First-principles data

Task: estimate the r²SCAN+rVV10 result for Mg(OH)F (space group Pnma).
Answer: net magnetic moment μ 0.00 μB per atom

Task: estimate the r2SCAN result for Ba2TiO4 (space group P21/c).
Answer: rigidity modulus 32 GPa and Young's modulus of elasticity 82 GPa

Q: What does r²SCAN+rVV10 give for AgPbBiTe3 (space group P3m1)?
A: The average volume per atom is 30.8 Å^3/atom.

Q: What does r2SCAN give for the (010) surface plane of Ca2Ga3 (space group Cmcm) (remark: on (010), next to Ca)?
A: The energy barrier for dissociating gaseous H2 on the surface (r²SCAN) is 0.313 eV, the activation barrier Ea for H2(ads) dissociation calculated with the r2SCAN functional is 0.36 eV and the energy of the H2 dissociation transition state with the r2SCAN functional is 0.31 eV.

Task: estimate the r²SCAN+rVV10 result for ZnGaSbTe (space group R3m).
Answer: average volume per atom 28.3 Å^3/atom

Task: estimate the r²SCAN+rVV10 result for the (001) surface of Ruddlesden-Popper Ba2ZrO4 (space group I4/mmm).
Answer: semi-local DFT electron affinity (EA) 0.40 eV and semilocal ionisation potential IP = E_vac − EV 4.01 eV

Task: estimate the r2SCAN result for Mn3Al2Ge (space group P4/mmm).
Answer: average volume per atom 14.2 Å^3/atom

Task: estimate the r2SCAN result for Heusler Fe2VSi.
Answer: B0 209 GPa

Task: estimate the r²SCAN+rVV10 result for a neutral Te vacancy in BaCu2Te2 (space group Pnma).
Answer: vacancy-induced change in total magnetic moment 0.00 μ_B

Task: estimate the r²SCAN+rVV10 result for HoAuS2 (space group P3m1).
Answer: crystallographic density Dx 7.98 g/cm3 and decomposition energy (negative if stable) 174 meV atom⁻¹

Task: estimate the r2SCAN result for the (100) surface plane of Pb7In16ZrO40 (space group Fmm2).
Answer: γ_surf 0.84 J m⁻²

Task: estimate the r2SCAN result for Zr5Au3 (space group P4/mmm).
Answer: crystallographic density Dx 10.44 g/cm3, decomposition energy (negative if stable) 24 meV atom⁻¹, E_coh 5.30 eV/atom and density of states at the Fermi energy 0.60 per eV per atom